Simulation summary

## amorphous 4:2:3 indium-gallium-zinc oxide, O atom (bonded to 1 In and 2 Zn; to 1 In, 1 Ga and 2 Zn without the defect; 2.81 Å from the defect) at an O vacancy holding one H (charge -1; as H on metal; the missing O was bonded to 1 In, 1 Ga and 1 Zn; nearest metals Ga at 1.8 Å, Zn at 2.5 Å, In at 2.6 Å, Zn at 3.0 Å and In at 3.5 Å)
r2SCAN results
remark: not checked against measurements; a learned potential made the glass; it may ionize in a larger cell; metals trap two of the electrons, and in HSE06 such forms are almost never as stable as charge +1; without the cell's charged background, about 0.2 eV higher per unit of positive charge; with the core hole its sign may differ
O 1s XPS binding energy shift (initial-state approximation) referenced to the mean of all O sites in the defect-free film: -0.51 eV
defect-induced initial-state shift in the O 1s binding energy of the same atom: 0.06 eV

## zinc-blende Si0.5Ge0.5, O–H defect pair (O_i–H_i), ordered alloy, total magnetic moment 1 μB for q = 0 and 0 μB for q = -1
DD-r2SCAN results
remark: one charge is never the lowest (negative U); such barriers missed their lab check, and real ones can be far lower
classical electron capture barrier at charge 0 from the configuration coordinate diagram: 0.04 eV

## InGaZnO4 [P2/m], Co on Ga's site, Ga and Zn ordered in rows, charge -1, spin 3/2, about Cs symmetry, nucleus: O with 1 Ga at 1.85 Å, 2 Zn at 1.95 to 2.19 Å and 1 Co at 2.02 Å, 2.02 Å from the atom with the most spin, mean of 2 alike
HSE06 results
¹⁷O A_iso: -13.0 MHz
¹⁷O dipolar hyperfine coupling T (A∥ = a_iso + 2T): -2.15 MHz
nuclear quadrupole coupling constant of ¹⁷O: 3.73 MHz
asymmetry parameter η: 0.81
∫(ρ↑ − ρ↓) dV over the atom's Voronoi cell: 0.045 electrons
net s-electron spin within the atom's projector augmented-wave sphere: 0.004 electrons

## gas-phase abstraction Co(acac)2 + CH3 → Co(CH3C(O)CHC(CH2)O)(acac) + CH4, acac: acetylacetonate
r2SCAN-D4//ωB97X-D3(BJ) results
remark: the same calculation in ωB97M-V missed its lab check on activation energies
activation enthalpy at 298 K (from separated reactants, quintet path): 21.0 kJ/mol

## CoCp(CO)2 adsorbed on Co/Si-terminated CoSi(100) precovered with 5.1 I per nm², A = 1.56 nm²
optB88-vdW//rev-vdW-DF2 results
remark: a rough estimate, and no saddle
penetration energy of the molecule through the preadsorbed layer vs. gas phase: 0.96 eV

## gaseous AlMe2(hmds), name: (bis(trimethylsilyl)amido)dimethylaluminium
PBE0-D3(BJ)//ωB97X-D3(BJ) results
remark: not checked against measurements
IP_ad: 7.69 eV

## monoclinic ZrO2, Ni on the Zr site (NiZr), total magnetic moment 1 μB for q = -1 and 2 μB for q = -2
DD-r2SCAN results
remark: the host also self-traps holes; from an extrapolated curve; such barriers missed their lab check, and real ones can be far lower
classical hole trapping barrier from configuration-coordinate potential energy curves, defect charge -2 before capture: 0.11 eV

## gaseous FNO2, name: nitryl fluoride
G0W0@ωB97X-D3(BJ)//ωB97X-D3(BJ) results
remark: not checked against measurements
binding energy of occupied level 7, counted from the highest, with levels of like energy grouped: 20.8 eV
binding energy of occupied level 8, counted from the highest, with levels of like energy grouped: 20.9 eV
binding energy of occupied level 9, counted from the highest, with levels of like energy grouped: 23.5 eV
binding energy of occupied level 10, counted from the highest, with levels of like energy grouped: 35.5 eV
binding energy of occupied level 11, counted from the highest, with levels of like energy grouped: 37.8 eV